Calculated properties

formula & space group & theory & result \\
\hline
GdCdTiSbO$_{7}$ & Imma & r2SCAN meta-GGA & electron DOS effective mass 1.9 m₀; N$_{c}$ at 300 K 6.6e+19 per cm³; ΔE to next CB (same spin) 0.23 eV; m$_{h}$ 3.3 m₀; m*$_{DOS}$,h 4.8 m₀; hole effective density of states (Nv) at 300 K 2.6e+20 per cm³ \\
Na$_{3}$Gd(BO$_{3}$)$_{2}$ & P2$_{1}$/c & r2SCAN meta-GGA & electron DOS effective mass 0.65 m₀; N$_{c}$ at 300 K 1.3e+19 per cm³; ΔE to next CB (same spin) 0.12 eV; energy offset to the CBM of the other spin channel 0.00 eV; m$_{h}$ 3.8 m₀; m*$_{DOS}$,h 3.3 m₀ \\